| Crystal | Space group | Theory | V/N [Å³ per atom] |
|---|---|---|---|
| In6Al2O | Fm-3m | HSE06 | 22.9 |